First-principles data

PET-OMat-S (machine-learned potential) gives MnFe2Ni3 (P4/mmm) (-0.8% biaxial strain in the (001) plane) a strain energy per atom of 0.715 meV/atom and a ⟨σ_∥⟩ (tension positive) of -1.303 GPa.

MACE-MPA-0+D3(BJ) (machine-learned potential) predicts that 1T-HfSe₂ (biaxially strained by -3% in the (0001) plane) has a strain energy per atom of 18.07 meV/atom and a ⟨σ_∥⟩ (tension positive) of -4.286 GPa.

EAM (force field) predicts that TiWAl4 (Amm2) (+2% uniaxial strain along [001]) has a strain energy per atom of 0.783 meV/atom and a uniaxial tensile stress (negative in compression) of 0.777 GPa.

PET-OMat-S (machine-learned potential) predicts that Li₂VCrO₄ (C2/m) (+1.5% [001] uniaxial strain) has a strain energy per atom of 1.359 meV/atom and a uniaxial tensile stress (negative in compression) of 3.077 GPa.

PBEsol predicts that Zn2STe (R3m) (-1.6% biaxial strain in the (0001) plane) has a strain energy per atom of 4.852 meV/atom and a ⟨σ_∥⟩ (tension positive) of -2.002 GPa.

PBEsol predicts that Ge5Si9 (Imm2) (+1.12% shear strain between [100] and [001]) has a strain energy per atom of 0.569 meV/atom and a shearing stress of 0.779 GPa.

CHGNet 0.3.0 (machine-learned potential) gives GaFeO3 (R32) (+2.4% biaxial strain in the (11-20) plane, other dimensions held) (remark: not the ground state) a strain energy per atom of 11.27 meV/atom and a ⟨σ_∥⟩ (tension positive) of 7.261 GPa.

MACE-MPA-0 (machine-learned potential) gives Hf₇ZrN₈ (P6̄m2) ((101̄0)-plane biaxial strain: +2%, cell clamped out of plane) a strain energy per atom of 17.78 meV/atom and a ⟨σ_∥⟩ (tension positive) of 11.53 GPa.

PBE predicts that hexagonal LaCl3 (P63/m) (-0.8% biaxial strain in the (0001) plane) has a strain energy per atom of 0.559 meV/atom and a ⟨σ_∥⟩ (tension positive) of -0.302 GPa.

MEAM (force field) predicts that Fe₅Ni (C2/m) (+1.2% [010] uniaxial strain) has a strain energy per atom of 0.443 meV/atom and a uniaxial tensile stress (negative in compression) of 0.993 GPa.

PBEsol gives YScAuGa (P4̄3m) (biaxially strained by -0.8% in the (001) plane) a strain energy per atom of 0.608 meV/atom and a ⟨σ_∥⟩ (tension positive) of -0.465 GPa.

PET-MAD-S 1.6 (machine-learned potential) gives MnP-type NiSi (Pnma) (applied [010]–[100] shear of +2.25%) a strain energy per atom of 2.355 meV/atom and a shearing stress of 2.831 GPa.